[r2SCAN] rhombohedral Na5LiO6 (R32, no. 155) (remark: doubtful: the cell and its end members may not have kept one structure): energy relative to the composition-weighted average of LiO and NaO in their P-6m2 forms = 66.98 meV/atom
[OFR2] hexagonal ordered Na0.5Li0.5O (P-6m2, no. 187): energy relative to the composition-weighted average of LiO and NaO in their P-6m2 forms = 178.8 meV/atom
[optB88-vdW] NaLi5O6 (R32) (remark: doubtful: the cell and its end members may not have kept one structure): energy relative to the composition-weighted average of LiO and NaO in their P-6m2 forms = 54.88 meV/atom